{"compound": "Cl on an Al site at the Σ3 (112)[1-10] symmetric tilt grain boundary of L1_2-ordered Al3Sc", "system": "substitutional at the most compressed Al site, one solute per 1.64 nm²", "method": "r²SCAN", "remark": "not checked against measurements", "ΔE_seg from a substitutional site in bulk Al3Sc (negative = attractive) [eV]": -0.53}